hybrid DFT (HSE06) predicts that a Ga(Ge) center (site 1 of 4) in C1 Ge4 [P-1, #2] (1 in 24) has a N(E) within ~0.4 eV of EF of 0.082 states/eV per atom.
DFT (r2SCAN) gives P substituting for Ge (site 7 of 7) in Ge7Si5C2 [R3m] (14.3% P) a N(E) within ~0.4 eV of EF of 0.121 states/eV per atom.
DFT (PBEsol) predicts that Zn substituting for V in V3Co [Pm-3n] (1 in 24) has a N(E) within ~0.4 eV of EF of 0.982 states/eV per atom.
r2SCAN+rVV10 predicts that Ir1 Mo1 Ti1 Zr1 [F-43m, #216] has a N(E) within ~0.4 eV of EF of 0.719 states/eV per atom.
TM predicts that Y3Pt2Ag3 [P-62m] has a N(E) within ~0.4 eV of EF of 0.589 states/eV per atom.
hybrid DFT (HSE06) predicts that Pt substituting for Ru in TaRuRh2 [P4/mmm] (1 in 8) has a N(E) within ~0.4 eV of EF of 0.442 states/eV per atom.
DFT (PBEsol) gives a C(i) (q = 0) center in Mg1 Pd12 Zr3 [P4/mmm, #123] (32-atom cell) a N(E) within ~0.4 eV of EF of 0.367 states/eV per atom.
hybrid DFT (HSE06) gives C2 Hf2 N1 Zr1 [P3m1, #156] a N(E) within ~0.4 eV of EF of 0.139 states/eV per atom.
hybrid DFT (HSE06) gives a Zr(Ca) center in Ca1 S2 Y1 [P6_3/mmc, #194] (1 in 8) (remark: doubtful: the average over energy may be far from the value at the Fermi level itself, and can even change the other way) a N(E) within ~0.4 eV of EF of 0.302 states/eV per atom.
DFT (r2SCAN) predicts that a V(Lu) (q = 0) center (next to 6 Se) in Lu4 S1 Se3 [Pm-3m, #221] (32-atom cell) has a N(E) within ~0.4 eV of EF of 0.412 states/eV per atom.
DFT (r2SCAN) predicts that Ge5 Sb3 [Pm-3m, #221] (remark: doubtful) has a N(E) within ~0.4 eV of EF of 0.466 states/eV per atom, a GH of 34.07 GPa, an E_Hill of 87.73 GPa, a Poisson's ratio from the Hill-averaged bulk and shear moduli of 0.287, a longitudinal sound velocity vl (polycrystalline) of 4.165 km/s and a transverse elastic wave velocity in the polycrystal of 2.275 km/s.
DFT (r2SCAN) gives C1 N4 Nb1 Zr4 [R3m, #160] a N(E) within ~0.4 eV of EF of 0.343 states/eV per atom.
rVV10 gives a Nb(Te) (q = 0) center in Nb2 Te1 [P4/nmm, #129] (24-atom cell) a N(E) within ~0.4 eV of EF of 0.736 states/eV per atom.
DFT (PBEsol) predicts that In substituting for Bi in Y2BiO2 [I4/mmm] (11.1% In) (remark: doubtful) has a N(E) within ~0.4 eV of EF of 0.154 states/eV per atom.
DFT (PBEsol) predicts that As substituting for Ge (site 2 of 2) in V12SnGe3 [Pmmm] (1 in 6) has a N(E) within ~0.4 eV of EF of 1.197 states/eV per atom.
DFT (r2SCAN) predicts that Au1 Pd4 W1 [Pmmm, #47] has a N(E) within ~0.4 eV of EF of 0.545 states/eV per atom.
BEEF-vdW predicts that Zn substituting for Co (next to 8 Co and 4 Rh) in Rh4Co5 [I4/mmm] (1 in 15) has a N(E) within ~0.4 eV of EF of 1.374 states/eV per atom, a spin polarisation in the vicinity of the Fermi level of -28.41 %, a M_tot per cell of 31.36 μB and a highest spin magnetic moment among all atomic sites of 1.800 μB.
DFT (r2SCAN) predicts that a C(i) (q = 0) center in Ru1 V15 [Pm-3m, #221] (32-atom cell) has a N(E) within ~0.4 eV of EF of 1.232 states/eV per atom.
DFT (PBEsol) predicts that Au substituting for Ir in CoIrSi4 [P4/mmm] (1 in 4) has a N(E) within ~0.4 eV of EF of 0.280 states/eV per atom.
DFT (r2SCAN) gives a La(Ga) (q = 0) center in Cu3 Ga1 La2 [Fmmm, #69] (36-atom cell) a N(E) within ~0.4 eV of EF of 0.802 states/eV per atom.
DFT (PBEsol) gives a Mg(Ti) center (14-fold site) in Ni1 Ti2 [Fd-3m, #227] (1 in 16) a N(E) within ~0.4 eV of EF of 1.370 states/eV per atom.
DFT (PBEsol) gives a V(Ru) (q = 0) center (next to 2 Co, 2 Nb, 4 Ru and 6 Ti) in Co1 Nb1 Ru3 Ti3 [Amm2, #38] (32-atom cell) a N(E) within ~0.4 eV of EF of 0.721 states/eV per atom, a spin polarisation in the vicinity of the Fermi level of 9.98 %, a M_tot per cell of 3.079 μB and a highest spin magnetic moment among all atomic sites of 0.858 μB.
optPBE-vdW predicts that a V(N) (q = 0) center (next to 1 Nb, 1 Ta and 4 Zr) in N8 Nb3 Ta1 Zr4 [Amm2, #38] (32-atom cell) has a N(E) within ~0.4 eV of EF of 0.409 states/eV per atom.
r2SCAN+SOC predicts that TiNbCSn [P-3m1] has a N(E) within ~0.4 eV of EF of 0.486 states/eV per atom.